Simulation summary

Calculations on a cadmium–zinc defect pair (CdGa–ZnGa) in zincblende GaP (charge -1, spin 1/2, about Cs symmetry, nucleus: P with 3 Ga at 2.34 to 2.36 Å and 1 Zn at 2.39 Å, 3.69 Å from the atom with the most spin) with r²SCAN on HSE06 geometries (remark: the isotropic part lacks core polarization) yield an isotropic ³¹P hyperfine coupling a of 99.4 MHz and an axial ³¹P hyperfine coupling b (A∥ = a + 2b) of 41.8 MHz.